Simulation summary

According to r²SCAN on HSE06 geometries, a carbon-on-oxygen substitution (CO) in hexagonal La2O3 (charge 0, spin 1, on the O site with 6 La at a mean 2.73 Å, about C2h symmetry, nucleus: O with 4 La at 2.36 to 2.43 Å, 4.6 Å from the atom with the most spin, mean of 4 alike) (remark: in a test radical the isotropic part was over 25% off the all-electron value) has an isotropic ¹⁷O hyperfine constant A_iso of -0.54 MHz and an anisotropic ¹⁷O hyperfine coupling constant b (A∥ = a + 2b) of -0.29 MHz.
According to DFT (r2SCAN), a rhenium-on-hafnium substitution (ReHf) in ordered Hf0.5Zr0.5O2 (Cmmm) (remark: the spin is unsure) has an unpaired-spin count for q = -3 of 0.0, a local magnetic moment on the Re atom in charge state +2, within its PAW sphere of 0.84 μ_B, a local magnetic moment on the Re atom in charge state +1, within its PAW sphere of 1.65 μ_B, a local magnetic moment on the Re atom in charge state 0, within its PAW sphere of 2.49 μ_B, a local magnetic moment on the Re atom in charge state -1, within its PAW sphere of 1.72 μ_B and a local magnetic moment on the Re atom in charge state -2, within its PAW sphere of 0.98 μ_B.
At the DFT (r2SCAN) level, Li_i at the 90° C-core Shockley partial in the basal plane of hexagonal SiC (P63mc) (4H polytype, Burgers vector 1/3⟨1-100⟩, line along ⟨11-20⟩, glide plane (0001), core structure: glide set, with the single-period reconstruction, one defect per 12.3 Å of line) (remark: not checked against measurements) shows a core-site defect level (+1/-1) above bulk E_v of 1.62 eV.
At the binary-encounter-Bethe (BEB) theory on Hartree-Fock orbitals with an ωB97M-V threshold level, gaseous SiMe(NEt2) (name: (diethylamido)(methyl)silicon) (remark: this method missed its lab check) shows a maximum total ionisation cross section by electron impact of 19.2 Å².
According to r²SCAN with HSE06 band edges, the lithium interstitial (Li_i) in rhombohedral Pb2ZrTiO6 (R3m) (with the pure elements as reservoirs) (remark: a lower state may be missing; not checked against measurements) has a formation energy with the Fermi level at midgap of -1.37 eV and a stable charge state q at midgap E_F of 1 e.
According to r²SCAN+rVV10, a RuAl/Hf0.5Zr0.5O2/RuAl capacitor (polar Pca2_1 (001) film, (110) electrodes, short-circuited) (8 cation planes thick, ordered alloy, CsCl-type RuAl strained to fit the film, abrupt single-domain model, polarization counted from cubic fluorite, with 1/2 O added for each outermost cation at its top interface, polarized toward the top interface, planes counted from the interface that the polarization points away from) (remark: not checked against measurements) has a plane-resolved DOS at E = E_F in cation plane no. 7 of 0.0035 per eV per cation and a plane-resolved DOS at E = E_F in cation plane no. 8 of 0.063 per eV per cation.
At the DFT (r2SCAN) level, mode I cleavage on (10-10) in hexagonal Si (P63/mmc) (hexagonal-diamond structure) (remark: this method missed its lab check; leaves out plastic flow and lattice trapping) shows a minimum Griffith mode-I fracture toughness over crack-front directions of 0.68 MPa m^0.5 and a Griffith fracture toughness K_Ic (max. over crack front orientations) of 0.70 MPa m^0.5.
At the r²SCAN+rVV10 level, the ligand transfer F* + AlCl3 → Cl* + AlFCl2, which hands Cl to a top In atom (originally bonded to 6 F) on (01-12) surface of InF3 (1.17 nm² cell) shows a Cl-In separation at the saddle point (bond formed in the reaction) of 2.36 Å, an Al-F separation at the saddle point (bond formed in the reaction) of 1.77 Å, an Al-Cl separation at the saddle point (bond broken in the reaction) of 3.02 Å, a F–In distance at the saddle point, shorter of two bonds broken by the reaction of 2.23 Å, a r‡(F-In), longer of two cleaved bonds of 2.68 Å and a lower bound on the imaginary-mode wavenumber of the transition state of 66 cm-1.